crystal	space group	case	theory	remark	substitutional energy [eV]
MgGeSn2O6	R3, rhombohedral	gallium dopant on a tin site (site 2 of 2), 1/8 substitution	MACE-MPA-0 (machine-learned potential)	-	-1.23
Pt8In2P	Cmmm	Ge substituting for In, 1 in 6	vdW-DF2	doubtful: it includes the strain energy of another functional's geometry	0.71
Ca2ZrO4	Pbam	H substituting for O (5-fold site), 1 in 16	r²SCAN	-	6.28
Al2ZnGeN4	I-42m, tetragonal	silver dopant on a zinc site, 1/5 substitution	MACE-MPA-0 (machine-learned potential)	-	2.47